With DFT-LDA, we obtain for orthorhombic ScNbO4 in Cmmm, orthorhombic (remark: without LO-TO splitting) a highest zone-center phonon of 820 cm-1.
Calculations on tetragonal Sr2RuZnO6 in I4/m, tetragonal with DFT (PBEsol) (remark: without LO-TO splitting) yield a highest zone-center phonon of 738 cm-1.
Calculations on Cu3In4 in C2/m with SevenNet-0 (machine-learned potential) (remark: without LO-TO splitting) yield a highest zone-center phonon of 214 cm-1.
Calculations on Ag2GaAsSe4 in I-4 with PET-OMat-S+D3(BJ) (machine-learned potential) (remark: without LO-TO splitting) yield a highest zone-center phonon of 223 cm-1.
With SevenNet-l3i5 (machine-learned potential), we obtain for monoclinic Ce2CuAuO2S2 in P21/m, monoclinic (remark: without LO-TO splitting) a highest zone-center phonon of 424 cm-1.
Calculations on rhombohedral Zr6CSn in R-3, rhombohedral with SevenNet-0 (machine-learned potential) (remark: without LO-TO splitting) yield a highest zone-center phonon of 504 cm-1.
With MACE-MPA-0 (machine-learned potential), we obtain for tetragonal V2Rh3 in I4/mmm, tetragonal (remark: without LO-TO splitting) a highest zone-center phonon of 245 cm-1.
With AM05, we obtain for cubic LiYRhSb in F-43m, cubic (remark: without LO-TO splitting) a highest zone-center phonon of 349 cm-1.
With rev-vdW-DF2, we obtain for monoclinic HfZrS3Se in Pm, monoclinic (remark: without LO-TO splitting) a highest zone-center phonon of 312 cm-1.
Calculations on monoclinic Si7Ge5 in Cm, monoclinic with PET-OMAD-S (machine-learned potential) (remark: without LO-TO splitting) yield a highest zone-center phonon of 334 cm-1.
With DFT (PBEsol), we obtain for trigonal HfNbInC in P-3m1, trigonal (remark: without LO-TO splitting) a highest zone-center phonon of 632 cm-1.
Calculations on cubic NiMg3 in Pm-3m, cubic with PET-OMat-S (machine-learned potential) (remark: without LO-TO splitting) yield a highest zone-center phonon of 331 cm-1.
Calculations on hexagonal Fe3As in P63/mmc, hexagonal with HSE06 hybrid DFT (remark: without LO-TO splitting) yield a highest zone-center phonon of 269 cm-1.
With HSE06+D3(BJ), we obtain for triclinic C10H8Br2Cl2N2Pd in P-1, triclinic (remark: without LO-TO splitting) a highest zone-center phonon of 3245 cm-1.
With PET-OMat-S (machine-learned potential), we obtain for hexagonal Ti4NiGaN2 in P-6m2, hexagonal (remark: without LO-TO splitting) a highest zone-center phonon of 586 cm-1.
Calculations on cubic LiVRhTl in F-43m, cubic with DFT (PBEsol) (remark: without LO-TO splitting) yield a highest zone-center phonon of 408 cm-1.
Calculations on Sr3NbN3 in Cmcm with r2SCAN meta-GGA (remark: without LO-TO splitting) yield a highest zone-center phonon of 750 cm-1.
With MACE-MPA-0 (machine-learned potential), we obtain for orthorhombic Y3Fe3Sn in Cmcm, orthorhombic (remark: without LO-TO splitting) a highest zone-center phonon of 240 cm-1.
With SevenNet-0 (machine-learned potential), we obtain for monoclinic Cu2Cr2O7 in C2/m, monoclinic (remark: doubtful: it relaxed to a cell whose proportions differ from the given one's by over 8%; without LO-TO splitting) a highest zone-center phonon of 742 cm-1.
Calculations on tetragonal ZrVCu2Ge4 in P4mm, tetragonal with r2SCAN meta-GGA (remark: without LO-TO splitting) yield a highest zone-center phonon of 259 cm-1.
With r2SCAN meta-GGA, we obtain for tetragonal FeCoIn in I4mm, tetragonal (remark: without LO-TO splitting) a highest zone-center phonon of 267 cm-1.
With r2SCAN meta-GGA, we obtain for tetragonal HfCu2Zn in P4/mmm, tetragonal (remark: without LO-TO splitting) a highest zone-center phonon of 191 cm-1.
Calculations on tetragonal Mo3Ga2 in P4/mbm, tetragonal with DFT (PBEsol) (remark: without LO-TO splitting) yield a highest zone-center phonon of 332 cm-1.
Calculations on In3AlSb3P in P3m1 with PET-OMAD-S (machine-learned potential) (remark: without LO-TO splitting) yield a highest zone-center phonon of 308 cm-1.